{"compound": "substitutional nitrogen impurity (N_O) in low-density (5.24 g cm⁻³) amorphous InGaZnO₄", "system": "in place of an O atom that was bonded to Zn at 1.99 and 2.00 Å and In at 2.05 and 2.16 Å, Fermi level at the bottom of the conduction band, with 1/2 N₂ and 1/2 O₂ as references", "method": "r2SCAN meta-GGA", "remark": "a learned potential made the glass; not checked against measurements, and a related check on crystals missed; one site in one model", "formation energy of the defect in the +1 charge state [eV]": 5.50, "formation energy of the defect in the -1 charge state [eV]": 4.04}
{"compound": "aqueous conversion of [Zn(CH2N5)(OH)(H2O)2] (distorted tetrahedral, singlet, ligand bound by 1 ring N) to [Zn(CH3N5)(OH)2(H2O)] (tetrahedral, singlet, ligand bound by 1 ring N, protonated at ring N)", "system": "balanced by liquid water; ligand, in any protonation state: 5-aminotetrazolate", "method": "ωB97M-V/SMD//B3LYP-D4 with no outer waters", "remark": "not checked against measurements", "Gibbs energy change under standard-state conditions at 25 °C [kJ mol⁻¹]": 15.3}
{"compound": "the reaction Al(CH3CH(CH2)CH3)(EtCp)* → Al(CH3CH(CH2)CH3)* + (EtCp)* on Al/Ni-terminated NiAl(110)", "method": "rev-vdW-DF2", "remark": "this method puts whole depositions too far uphill", "ΔE of reaction with adsorbates at infinite separation [eV]": -0.02}
{"compound": "Si-I", "system": "platinum-hydrogen pair (Pt_Si–Hᵢ), M_tot = 0 μ_B at q = +1, M_tot = 1 μ_B at q = 0", "method": "HSE06 hybrid DFT", "transition level ε(1+/0) measured from the VBM [eV]": 0.33, "transition level ε(1+/0) measured down from the CBM [eV]": 0.82}
{"compound": "wurtzite GaN", "space_group": "P6₃mc, No. 186", "system": "vacancy-hydrogen pair (v_N–Hᵢ), charge +2, C3v symmetry, local vibrational mode: the highest of 2, 2-fold degenerate", "method": "r2SCAN meta-GGA", "remark": "the H fills the vacancy; may lie within the host's longitudinal optical band", "proportion of the vibrational mode's kinetic energy localised on the hydrogen of the defect": 0.47, "squared amplitude of the normalized mass-weighted eigenvector on a nearby N atom (larger value of 2 such atoms)": 0.04, "mode kinetic energy fraction on the smaller contributor of 2 nearby N atoms": 0.04}
{"compound": "polar orthorhombic (Pca21) Hf0.5Zr0.5O2 with Ge on 6.25% of the cation sites", "system": "clamped to the polar phase's (001) plane at +3% biaxial strain, in its own lowest orientation, one quasi-random Hf15Zr15Ge2O64 cell", "method": "GGA-PBEsol", "remark": "not checked against measurements; the best-oriented polar phase is strongly distorted", "shortest lattice parameter of the pseudocubic cell [Å]": 4.938, "intermediate axis length of the pseudocubic unit cell [Å]": 5.165, "long-axis lattice parameter of the pseudocubic cell [Å]": 5.425}
{"compound": "threefold-coordinated Si atom with one dangling bond and three C neighbours, near the interface between SiO₂ and the polar (0001) and (000-1) faces of 4H-SiC (model no. 2)", "system": "in the 4H-SiC, 0.8 Å away from interface 1 with SiO₂, Si face (0001)", "method": "TASK", "remark": "one site in one model; the same calculation in HSE06 failed its lab check", "+1/0 trap level above the valence band edge of 4H-SiC [eV]": 1.48, "0/-1 trap level above the valence band edge of 4H-SiC [eV]": 2.77}
{"compound": "half-Heusler MgCuBi", "system": "after r2SCAN structural relaxation", "method": "HSE06 + Boltzmann transport with a constant mean free path", "remark": "not checked against measurements", "transverse orbital magnetoresistance ratio averaged over three axes for field times mean free path of 100 T nm [%]": 1.8, "transverse orbital magnetoresistance ratio averaged over three axes for field times mean free path of 1000 T nm [%]": 67, "longitudinal orbital MR ratio [ρ(B) − ρ(0)]/ρ(0) at Bℓ = 100 T nm, three-axis mean [%]": 1.4, "longitudinal orbital MR ratio [ρ(B) − ρ(0)]/ρ(0) at Bℓ = 1000 T nm, three-axis mean [%]": 23}
{"compound": "wurtzite Al₀.₇₅Sc₀.₂₅N:Zr with 12.5% cation-site substitution and 4.17% of cation sites vacant for charge compensation", "system": "zero pressure, one Al₂₈Sc₁₂Zr₆N₄₈ SQS", "method": "DFT-LDA", "remark": "not checked against measurements", "cell length a [Å]": 3.321, "unit-cell dimension along the c axis [Å]": 4.759}
{"compound": "vanadium on Mo's site in free-standing monolayer 2H-MoS2", "method": "r2SCAN+rVV10", "lowest-energy charge state for a mid-gap Fermi level [e]": -1}
{"compound": "PF₂ adsorbed on the Al/Ir termination of IrAl(110)", "method": "rev-vdW-DF2", "net Bader charge of the adsorbate [e]": -0.07, "Δφ on adsorption at 1.02 nm² per adsorbate [eV]": 0.15, "largest harmonic frequency of the adsorbed species [cm⁻¹]": 793}
{"compound": "Ag", "space_group": "Fm-3m", "system": "Sc on Ag's site", "method": "RPBE", "remark": "the same calculation in PBEsol missed its lab check", "defect relaxation volume [Å^3]": 2.8, "slope of the defect formation energy versus biaxial strain in the (111) plane (tensile positive) [meV/%]": -15, "slope of defect formation energy vs. axial tensile strain, uniaxial stress in the [100] direction [meV/%]": -2}
{"compound": "surface-bound SiH on silicon-terminated Mo₅Si₃(110)", "method": "rev-vdW-DF2", "remark": "this method missed its lab check", "ΔE_form (ref. SiH₄(g) and H₂(g)) [eV]": -0.55}
{"compound": "N on O's site in amorphous In-Ga-Zn oxide (In:Ga:Zn = 1:1:2)", "system": "at an O site originally bonded to Ga at 1.88 Å, Zn at 2.02 Å, Zn at 2.07 Å, Zn at 2.08 Å, Fermi level at the conduction band minimum, against ½N2 and ½O2", "method": "HISS", "remark": "a learned potential made the glass; not checked against measurements, and a related check on crystals missed; one site in one model; may include the glass's own relaxation; includes a lasting rearrangement of the glass", "formation energy of the defect in the -1 charge state [eV]": 2.88}
{"compound": "pair of neutral He and Ga atoms in vacuum", "system": "lowest electronic state found, relative to the separated-atom limit", "method": "scalar-relativistic r2SCAN", "remark": "not checked against measurements", "interaction potential at an internuclear distance of 1.3 Å [eV]": 3.885, "interaction potential at an internuclear distance of 1.4 Å [eV]": 2.728, "interaction potential at an internuclear distance of 1.5 Å [eV]": 1.950, "interaction potential at an internuclear distance of 1.6 Å [eV]": 1.413, "interaction potential at an internuclear distance of 1.8 Å [eV]": 0.759, "interaction potential at an internuclear distance of 2 Å [eV]": 0.413}
{"compound": "amorphous 3:2:1 indium-gallium-zinc oxide", "system": "O atom (of those within 4 Å) whose 1s level changes most at an O vacancy holding one H (charge -1; with two electrons trapped on metals)", "method": "r2SCAN meta-GGA", "remark": "such values missed their lab check; a learned potential made the glass; most sites may ionize in a larger cell; some sites include a lasting rearrangement of the glass; most sites are probably less stable than at charge +1", "mean magnitude of the ¹⁷O quadrupolar coupling constant C_Q over 6 sites [MHz]": 3.47, "¹⁷O NMR quadrupolar coupling magnitude abs(C_Q), lowest of 6 sites [MHz]": 2.46, "max abs(C_Q) of ¹⁷O over 6 sites [MHz]": 4.97, "variability (1 SD) in the magnitude of the ¹⁷O QCC (C_Q) across 6 sites [MHz]": 1.06}
{"compound": "the gas-phase reaction Al(CH3)3 + Si(OH)(OSiH3)3 → Al(CH3)2(OH) + Si(CH3)(OSiH3)3", "system": "second reactant: a molecular model of a lone silanol; surface modeled: silica", "method": "PW6B95-D3(BJ)//ωB97X-D3(BJ)", "remark": "not checked against measurements", "activation enthalpy at 298 K relative to the separated reactants on the singlet surface [kJ mol⁻¹]": 8.3}
{"compound": "the gas-phase ion-pair formation e⁻ + GeF(OH)2 → GeF(OH)⁺ + OH⁻ + e⁻", "method": "B2GP-PLYP-D3(BJ)//ωB97X-D3(BJ)", "remark": "not checked against measurements", "0 K thermochemical limit for the reaction [eV]": 10.80}
{"compound": "L10 TiAl(111) with one adsorbed N atom per cell", "system": "111 Å² surface cell", "method": "PBEsol + Boltzmann transport", "remark": "the same calculation in r2SCAN missed its lab check on pure metals", "surface diffuseness 1 − p (0 = fully specular)": 0.890, "(ρ_film − ρ_0)·t/2 for a thick film with two identical surfaces, averaged over current directions [μΩ cm nm]": 15.80, "resistivity increase due to surface scattering times film thickness, per surface, for thick films carrying current along [1-10] [μΩ cm nm]": 12.69, "resistivity increase due to surface scattering times film thickness, per surface, for thick films carrying current along [11-2] [μΩ cm nm]": 18.90, "effective diffuse-scattering area per defect [Å²]": 5.0, "defect-induced increase in the resistivity-thickness product, scaled to a defect density of 1 nm⁻² [μΩ cm nm]": 0.89}
{"compound": "alpha-GeTe", "system": "interstitial nitrogen atom (Nᵢ)", "method": "r2SCAN+rVV10 with HSE06 band edges", "remark": "a charge may not be stable; a lower state may be missing; spin-orbit coupling matters here, and is left out; this method missed its lab check", "transition level ε(1-/3-) measured from the VBM [eV]": 0.47, "transition level ε(1-/3-) measured down from the CBM [eV]": 0.25}
{"compound": "the aqueous cleavage of the Si-Si bond of SiH(SiH3)2-SiH3 (a cluster model of silicon) by HO2⁻ (keeping its O-O bond)", "system": "3 further explicit waters, etchant at 1 mol/L, associative path", "method": "LC-ωPBE-D3(BJ)/SMD//B3LYP-D4", "remark": "this method missed its lab check; the change with temperature is unreliable", "log10 of the Eyring rate constant per bond (s⁻¹) at 80 °C and 1 M etchant": -3.6}
{"compound": "alpha-Al₂O₃", "space_group": "R-3c, No. 167", "system": "carbon-zirconium pair (C_Al–Zr_Al), charge +2, C3 symmetry, local vibrational mode: the 2nd highest of 2, mostly of atoms other than the defect's C", "method": "r2SCAN meta-GGA", "remark": "its lab check passed, but had no case like this", "harmonic wavenumber ν̃ [cm⁻¹]": 1048}
{"compound": "HfIr₃", "space_group": "Pm-3m, No. 221", "method": "RPBE", "remark": "not checked against measurements", "total Fermi surface area, summed over both spins [Å⁻²]": 37.1, "mean Fermi velocity v_F [×10⁵ m/s]": 5.60, "DOS at E_F [states/(eV atom)]": 0.813}
{"compound": "Ru atom dissolved interstitially in amorphous Si₃N₄", "system": "charge state -1, E_F at midgap, averaged over the lowest-energy site of each cell", "method": "DD-PBE0 on r2SCAN geometries", "remark": "not checked against measurements; a learned potential made the glass; the guest binds to a flaw of the glass in some cells", "solution energy relative to an isolated Ru atom [eV]": -3.18}
{"compound": "HfSiO₄", "space_group": "I4₁/amd, No. 141", "system": "missing hafnium atom (v_Hf), charge +1, spin 1/2, about C1 symmetry, nucleus: O with 1 Si at 1.60 Å and 2 Hf at 2.14 to 2.29 Å, 2.76 Å from the atom with the most spin", "method": "r2SCAN on HSE06 geometries", "remark": "the state is in doubt", "¹⁷O quadrupole coupling constant [MHz]": -2.55, "N↑ − N↓ in the atom's Voronoi cell [electrons]": 0.036}
{"compound": "gas-phase dissociation HfH(NMe2) → HfH + NMe2", "method": "CCSD(T)//ωB97X-D3(BJ)", "remark": "not checked against measurements; the spin-orbit correction may lower a closed shell slightly too much", "bond cleavage energy at 0 K [eV]": 4.17}
{"compound": "monoclinic HfO2", "space_group": "P21/c", "system": "interstitial N, net spin 1 μB at charge -2 and 0 μB at charge -3", "method": "r2SCAN + one-dimensional multiphonon theory with HSE06 coupling", "remark": "one charge is never the lowest (negative U); the same atoms are lower as another defect; the carrier changes its orbital on the way; depends on where the coupling is taken; such values missed their lab check badly, and real capture can be far faster", "electron capture cross section by direct multiphonon emission at 300 K for the defect in charge state -2 [cm²]": 5.4e-23}
{"compound": "gaseous ZnCl(StBu)", "system": "name: (tert-butanethiolato)chlorozinc", "method": "ωB97M-V without VV10//ωB97X-D3(BJ)", "permanent dipole moment (PDM) [D]": 2.54}
{"compound": "α-quartz SiO2(0001) with 9.7 geminal silanols per nm²", "system": "ordered monolayer of the aminosilane C15H35NOSi (O-H* + R-SiMe2(NMe2) → O-SiMe2R* + HNMe2, R = 11-hydroxyundecyl), 2.44 molecules per nm², 2 per cell", "method": "r2SCAN+rVV10 on rev-vdW-DF2 geometries", "remark": "not checked against measurements", "average reaction energy per adsorbate (uncoated surface and gas as reference, negative = favourable) [eV]": -1.30}
{"compound": "clean (0001) facet of Ru", "system": "reaction Hf(NMe2)4 → Hf(NMe2)3* + NMe2* (Hf(NMe2)4 = tetrakis(dimethylamido)hafnium) at a full inhibitor layer of pyridine (bound by pyridine → pyridine*; 2.5 per nm²), at a gas pressure of 10 Pa, in a 1.57 nm² simulation cell", "method": "transition-state theory on optB88-vdW//r2SCAN+rVV10", "remark": "not checked against measurements; from a constrained structure, not a true saddle; the final products' energy is unknown; with estimated vibrations", "log10 of the net rate per site in s⁻¹ at 150 °C, ignoring competing reactions": -23.8, "log10 of the net rate per site in s⁻¹ at 250 °C, ignoring competing reactions": -20.6, "log10 of the net rate per site in s⁻¹ at 350 °C, ignoring competing reactions": -18.3}
{"compound": "bare (010) surface of NiSi (space group Pnma, b < a and b < c)", "system": "surface Si atom (bonded to 2 Ni, and to O and N of the adsorbate; 0.3 Å above the adsorbate-free surface's top heavy atom) beside reacted NO (split into N (on Ni and Si) and O (on Si)), coverage = 0.89/nm2", "method": "RPBE ΔSCF on r2SCAN+rVV10 geometries", "remark": "its lab check passed, but had no case like this; the thin slab distorts; the surface is metastable, as it has a lower form; other products may be lower", "E_B(Si 2p3/2) (E_F = 0, calibrated to one experimental line) [eV]": 100.40, "Si 2p3/2 binding energy shift relative to the substrate peak [eV]": 0.72}
{"compound": "C", "space_group": "Fd-3m, No. 227", "system": "constant hydrostatic P = 4 GPa, tension ∥ [111], other σ_ij relaxed, σ and ε referenced to the state under P alone", "method": "r2SCAN meta-GGA", "bond length d of the most stretched C–C pair at a tensile strain of 12.5% [Å]": 1.782, "bond length d of the most stretched C–C pair at a tensile strain of 13.2% [Å]": 1.803, "bond length d of the most stretched C–C pair at a tensile strain of 13.8% [Å]": 1.820, "bond length d of the most stretched C–C pair at a tensile strain of 14.4% [Å]": 1.838, "bond length d of the most stretched C–C pair at a tensile strain of 15% [Å]": 1.870}